PET-OMAD-S (machine-learned potential) gives Nb2CN (space group I4/mmm) an energy relative to the P4/nmm ordering of 0.823 meV per atom. SCAN predicts that PdAu (space group I4/mmm) (remark: doubtful: it includes the strain energy of another functional's geometry) has an energy relative to the P4/nmm ordering of -23.08 meV per atom.